DFT results

Compound  Space group  Case  Method  Remark  Result
Ta(CO)3 adsorbed on N-terminated ε-TaN(10-11)  -  -  optB88-vdW//rev-vdW-DF2  the same calculation in rev-vdW-DF2 missed its lab check  ΔEf [Ta(s), CH4(g), H2O(g), H2(g) reference] 1.84 eV
cubic boron arsenide  -  O substituting for As, under the most favourable growth conditions for the dopant, Δμ_O = -4.07 eV and Δμ_As = 0 eV relative to the elemental phases  r2SCAN with HSE06 band edges  not checked against measurements  formation energy at the VBM for charge state +1 4.52 eV; formation energy at the VBM for charge state 0 4.88 eV; formation energy at the VBM for charge state -1 6.00 eV; defect formation energy E^f for a mid-gap Fermi level 4.88 eV
unsupported 4-cation-layer slab model of the rutile (P42/mnm) TiO2 (110) surface  -  (2×1) surface cell of 38 Å², 2 H2O adsorbed per side  r2SCAN+rVV10  not checked against measurements; these methods wrongly put other TiO2 phases below rutile  energy with respect to bulk rutile (P42/mnm) and gas-phase H2O at 0 K -36.8 meV per cation
polar orthorhombic (Pca21) HfO2 with Mg on 3.12% of the cation sites and compensating vacancies on 1.56% of the O sites  -  (111) film at 0% biaxial strain, one quasi-random Hf31MgO63 cell  r2SCAN  not checked against measurements  mean static relative permittivity at constant strain 21.5; ε⊥ (static, normal to the film plane, fixed strain) 21.7; mean high-frequency relative permittivity 4.63; εa at fixed strain (static, long axis) 19.0; static dielectric constant along b at fixed strain 23.1; static relative permittivity εr along the polar c-axis at constant strain 22.4
amorphous indium gallium zinc oxide with an atomic ratio of In:Ga:Zn = 1:4:1  -  Ga atom (bonded to 5 O; 2.78 Å from the defect) at an O vacancy holding two H (charge 0; as two H on metals; the missing O was bonded to 3 Ga; nearest metals Ga at 1.8 Å, Ga at 2.0 Å, Ga at 2.4 Å, Ga at 2.8 Å and Zn at 3.2 Å)  r2SCAN  not checked against measurements; a learned potential made the glass; with the core hole its sign may differ  initial-state contribution to the Ga 1s binding energy shift from the average over Ga atoms in the defect-free film 0.04 eV; initial-state contribution to the Ga 1s binding energy shift, referenced to the same atom with no defect present -0.12 eV
amorphous Al2O3 surface bearing 7.2 OH groups per nm²  -  reaction O-H* + MoCl5 → O-MoCl4* + HCl at a full inhibitor layer of 1-octanethiol (bound by OctSH + OH* → C8H17S* + H2O; 4.5 per nm²), 1.11 nm² periodic slab, gas held at 10 Pa  transition-state theory on optB88-vdW//r2SCAN+rVV10  not checked against measurements; a higher saddle may lie on the way; from a constrained structure, not a true saddle; one patch of a glass that a learned potential made; the separated products may be too high; the slab has a lower form; with estimated vibrations  common logarithm of the net per-site reaction rate in s⁻¹ at 250 °C, competition from other reactions ignored -22.0; common logarithm of the net per-site reaction rate in s⁻¹ at 400 °C, competition from other reactions ignored -17.6; common logarithm of the net per-site reaction rate in s⁻¹ at 550 °C, competition from other reactions ignored -14.8
tantalum at the Σ9 (221)[1-10] symmetric tilt grain boundary in fcc copper  -  area per solute atom of 0.77 nm²  RPBE  only its sign in r2SCAN was checked against measurements  Rice-Wang change in work of separation per solute atom, solute left in its as-cleaved position (negative if embrittling) 0.83 eV
an isolated pair of neutral Pt and Au atoms  -  lowest electronic state found, relative to the separate atoms  scalar-relativistic LDA  not checked against measurements  pair potential V(r) at r = 1 Å 340.3 eV; pair potential V(r) at r = 1.1 Å 213.5 eV
3C-silicon carbide  F-43m  Mo at an interstitial site  r2SCAN  the spin is unsure; a lower state may be missing  number of unpaired electrons in the +4 charge state 0.0; number of unpaired electrons in the +3 charge state 1; number of unpaired electrons in the +1 charge state 1; number of unpaired electrons in the 0 charge state 0.0; Mo site-projected magnetic moment inside the PAW augmentation sphere, defect charge +3 0.61 Bohr magnetons; Mo site-projected magnetic moment inside the PAW augmentation sphere, defect charge +1 0.61 Bohr magnetons
Ti(HBr)NBr2 adsorbed on the N/Ti termination of TiN(100)  -  -  rev-vdW-DF2  a bond is so stretched that an adsorbate may be little more than its pieces; some starts fell apart, so it may be short-lived  intra-adsorbate Ti–N bond length 1.72 Å
amorphous InGaZnO4 with a low mass density of 5.24 g cm⁻³  -  Zn atom (neighbours O at 1.88, 2.02 and 2.22 Å; H at 1.60 Å; nearest metal Zn at 2.92 Å; 1.6 Å from the defect) at interstitial H (charge -1; as H on metal; nearest metals Zn at 1.6 Å, Zn at 2.6 Å, Ga at 2.7 Å, Zn at 3.1 Å and In at 3.1 Å)  LAK ΔSCF on r2SCAN geometries  not checked against measurements; a learned potential made the glass; usually not the lowest form at this charge; without the cell's charged background, about 0.2 eV higher per unit of positive charge  ΔEB(Zn 2p) with respect to the pristine-film Zn average -0.34 eV
the 180° domain wall on (10-10) in wurtzite ZnO  -  the zigzag inversion boundary IDB*  RPA@r2SCAN on r2SCAN+rVV10 geometries  not checked against measurements; in a short cell, with convergence untested  areal energy density of the domain wall 177 mJ/m²; areal energy barrier for rigid domain-wall motion by one step 247.0 mJ/m²
CHCHCHCHCHO* → CHCHCHCHCO* + H* on Rh(111)  -  -  r2SCAN+rVV10//rev-vdW-DF2  the same calculation in rev-vdW-DF2 missed its lab check; the slab's lower magnetic state isn't used  energy barrier for the surface reaction from the adsorbed initial state 0.35 eV
amorphous indium gallium zinc oxide with an atomic ratio of In:Ga:Zn = 3:1:2  -  In atom (neighbours O at 2.06, 2.09, 2.17 and 2.20 Å; H at 1.94 and 1.97 Å; nearest metal Zn at 3.02 Å; 1.92 Å from the defect) at an O vacancy holding two H (charge 0; as two H on metals; the missing O was bonded to 4 In; nearest metals In at 1.9 Å, In at 2.2 Å, In at 2.4 Å, In at 2.4 Å and Ga at 3.4 Å)  HSE06 ΔSCF on r2SCAN geometries  not checked against measurements; a learned potential made the glass  ΔEB(In 3d) with respect to the pristine-film In average -0.07 eV
non-crystalline In-Zn oxide of metal composition In:Zn = 1:1  -  O atom (bonded to 2 In and 2 Zn; 3.61 Å from the defect) at interstitial H (charge +1; as a hydroxyl; nearest metals Zn at 2.2 Å, Zn at 2.3 Å, In at 2.4 Å, Zn at 2.8 Å and In at 2.9 Å)  LAK on r2SCAN geometries  such values missed their lab check; a learned potential made the glass; the sign means little, as η is near 1  NQCC C_Q for ¹⁷O -1.36 MHz
non-crystalline In-Ga oxide of metal composition In:Ga = 1:1  -  O atom (bonded to 2 In and 1 Ga; 2.52 Å from the defect) at interstitial H (charge -1; as H on metal; nearest metals Ga at 1.7 Å, Ga at 2.2 Å, In at 2.3 Å, In at 2.9 Å and Ga at 3.1 Å)  HSE06 on r2SCAN geometries  such values missed their lab check; a learned potential made the glass; usually not the lowest form at this charge; includes a lasting rearrangement of the glass  NQCC C_Q for ¹⁷O 3.80 MHz